With PBE, we obtain for cubic RuTe₂ (0 0 1) (12.9 Å thin film) an EA of 4.50 eV.

As measured, MoS2 (P63/mmc) has an electron affinity of 4 eV. Calculations on a two-dimensional crystal of 3R-MoS₂ (R3m, rhombohedral) (4 layers thick) with PBE+D3(BJ) (remark: doubtful) yield an EA of 4.45 eV.

In experiments on SnO (P4/nmm), the electron affinity is 3.8 eV (printed film about 4 nm thick, UPS). With PBE+D3(BJ), we obtain for a two-dimensional crystal of tin oxide (SnO) (Pmn2₁, orthorhombic) (2 layers thick) an EA of 3.12 eV.

Calculations on ordered AlP₀.₅As₀.₅ (112̄0) (P3m1, trigonal) (4.0 Å thin film) with LDA yield an EA of 3.87 eV.

With PW91, we obtain for ordered ZnSe₀.₅Te₀.₅ (112̄0) (P3m1, trigonal) (6.1 Å thin film) an EA of 3.32 eV.

Calculations on β-Ge₃N₄ (0001) (P6₃/m, hexagonal) (4.6 Å thin film) with HSE06@PBE yield an EA of 5.36 eV.

Calculations on SrCaSbI (1 1 0) (P4/mmm, tetragonal) (6.6 Å thin film) with PBEsol yield an EA of 3.13 eV.

With PBEsol, we obtain for Ga₂AsCl (1 0 0) (Pmn2₁, orthorhombic) (8.0 Å thin film) an EA of 4.08 eV.

With r2SCAN+rVV10, we obtain for a two-dimensional crystal of PbPTe₃ (R3̄, rhombohedral) (layer count 1) an EA of 4.02 eV.

Calculations on InGa₂PAs₂ (1 0 0) (I4̄m2, tetragonal) (4.0 Å thin film) with PBE yield an EA of 3.83 eV.

Calculations on the (101̄0) surface of magnesium telluride (MgTe) (P6₄22, hexagonal) (14.2 Å thin film) with PBE yield an EA of 4.05 eV.

Calculations on the (112̄0) surface of yttrium scandium indium nitride (YScInN₃) (P3m1, trigonal) (10.1 Å thin film) with PBEsol yield an EA of 2.77 eV.

Calculations on the (111) surface of PbF2 (Fm-3m) (3.5 Å film) with HSE06 yield an EA of 3.03 eV.

Calculations on the (1 1 0) surface of magnesium tungsten oxide (MgWO₄) (I4₁/amd, tetragonal) (9.5 Å thin film) with RPBE yield an EA of 3.11 eV.

With r²SCAN, we obtain for a two-dimensional crystal of MoSeTe (P3̄m1, trigonal) (layer count 1) (remark: doubtful) an EA of 3.49 eV.

Measurements on Cu2O (cuprite, Pn-3m) find an electron affinity of 3.3 eV (approximate). Calculations on the (1 1 1) surface of cuprite (Cu₂O) (12.2 Å thin film) with LDA yield an EA of 4.24 eV.

With r²SCAN, we obtain for the (001) surface of Sc2GaN3 (I4/mmm) (19.7 Å film) an EA of 2.94 eV.

With PBEsol, we obtain for the (111) surface of Li2O (Fm-3m) (16.0 Å film) an EA of 0.99 eV.

With PBE, we obtain for SnGeSeTe (112̄0) (R3m, rhombohedral) (6.3 Å thin film) an EA of 4.13 eV.

Calculations on ordered Si₀.₅Sn₀.₅ (1 0 0) (Ama2, orthorhombic) (6.3 Å layer with hydrogen surface passivation) with r2SCAN+rVV10 yield an EA of 3.38 eV.

Calculations on a two-dimensional crystal of ordered AlSe₀.₅S₀.₅ (R3m, rhombohedral) (layer count 1) with PBE+D3 (remark: doubtful) yield an EA of 4.06 eV.

With SCAN, we obtain for a (11-20) film of GeTe (about 13 Å thick, with Pb for the outermost Ge) an EA of 3.70 eV.

Calculations on a two-dimensional crystal of GeS with PBE yield an EA of 3.11 eV.

Calculations on a sheet of BaPbSn2F8 with PBE yield an EA of 1.67 eV.